Formula, Space group, System, Theory, Surface formation energy [J/m^2]
Cd2Zn3STe4, R3m, "(11-20)-oriented surface, thickness t = 8.6 Å", HSE06, 0.1
NbWMo2C2, P21, "(001) surface, 18.2 Å film", r2SCAN, 3.3